Computed values

Q: What does r²SCAN give for an O atom (bonded to 2 In and 1 Ga at 1.81 to 2.10 Å) in amorphous InGaZnO4 of low density (4.75 g/cm³) (defect-free, quenched sample 6) (remark: such values missed their lab check; a learned potential made the glass)?
A: The NQCC C_Q for ¹⁷O is 4.39 MHz and the quadrupolar asymmetry is 0.82.